Calculations on Sc3InO (space group Cmcm) with DFT-r2SCAN yield a nearest neighbours (Sc–O) of 2.06 Å and a nearest neighbours (Sc–In) of 3.01 Å.
Calculations on Cl2 Li4 O1 (space group I4/mmm) with DFT-r2SCAN yield a nearest neighbours (Li–O) of 1.89 Å and a nearest neighbours (Li–Cl) of 2.53 Å.